Calculated properties

1. diamond-cubic Ge, defect pair of N at a substitutional site and interstitial F, at the measured lattice, charge 0, C1 but nearly Cs symmetry, atom: the defect's F, with 1 Ge as neighbours: DFT-r2SCAN (remark: the structure may be metastable in r2SCAN) largest eigenvalue of the on-site force-constant matrix (all other atoms held fixed) 22.1 eV/Å², intermediate principal value of the onsite force-constant tensor Φii (all other atoms clamped) 0.89 eV/Å², lowest eigenvalue of the single-atom Hessian (all other atoms frozen) 0.51 eV/Å²
2. 4H-SiC, defect pair of O incorporated on the C sublattice and P incorporated on the Si sublattice, 4H polytype, charge +2, Cs symmetry, atom: the defect's P, with 3 C as neighbours: DFT-r2SCAN largest eigenvalue of the on-site force-constant matrix (all other atoms held fixed) 30.6 eV/Å², intermediate principal value of the onsite force-constant tensor Φii (all other atoms clamped) 30.6 eV/Å², lowest eigenvalue of the single-atom Hessian (all other atoms frozen) 12.7 eV/Å²
3. cubic InP (space group #216), defect pair of C incorporated on the P sublattice and a P-on-In antisite defect, charge -1, C3v symmetry, atom: the defect's P, with 1 C and 3 P as neighbours: DFT-r2SCAN largest eigenvalue of the on-site force-constant matrix (all other atoms held fixed) 17.0 eV/Å², intermediate principal value of the onsite force-constant tensor Φii (all other atoms clamped) 7.94 eV/Å², lowest eigenvalue of the single-atom Hessian (all other atoms frozen) 7.93 eV/Å²
4. wurtzite GaN, defect pair of Sn incorporated on the Ga sublattice and interstitial F, charge +1, C1 symmetry, atom: the defect's F, with 2 Ga, 1 N and 1 Sn as neighbours: DFT-r2SCAN largest eigenvalue of the on-site force-constant matrix (all other atoms held fixed) 17.6 eV/Å², intermediate principal value of the onsite force-constant tensor Φii (all other atoms clamped) 10.0 eV/Å², lowest eigenvalue of the single-atom Hessian (all other atoms frozen) 6.92 eV/Å²
5. baddeleyite-type HfO2, defect pair of Si incorporated on the Hf sublattice and interstitial Cu, charge +2, C1 symmetry, atom: the defect's Si, with 5 O and 1 Cu as neighbours: DFT-r2SCAN largest eigenvalue of the on-site force-constant matrix (all other atoms held fixed) 35.7 eV/Å², intermediate principal value of the onsite force-constant tensor Φii (all other atoms clamped) 29.5 eV/Å², lowest eigenvalue of the single-atom Hessian (all other atoms frozen) 19.3 eV/Å²
6. hexagonal La2O3 (space group #164), defect pair of interstitial H and interstitial H, charge 0, C2h symmetry, atom: the other of the defect's two H, with 1 H and 3 La as neighbours: DFT-r2SCAN largest eigenvalue of the on-site force-constant matrix (all other atoms held fixed) 33.7 eV/Å², intermediate principal value of the onsite force-constant tensor Φii (all other atoms clamped) 1.68 eV/Å², lowest eigenvalue of the single-atom Hessian (all other atoms frozen) 1.52 eV/Å², harmonic zero-point energy difference (H minus D) 64 meV